Computed values

Q: What does HSE06 give for near-interfacial V_O defect containing 2 added H atoms, a-La2O3 on a-HfO2 (0.5 Å into the amorphous HfO2 from interface 1) (remark: one site in one model; a lower structure may be missing; the passivant doesn't stay bonded at the defect; includes a wider rearrangement of the stack; its depth differs with its charge; not checked against measurements)?
A: The binding energy, positive = bound, referenced to 2 separate H interstitial atoms 3.5 Å into the amorphous HfO2, at EF = EV(a-La2O3) is 1.16 eV.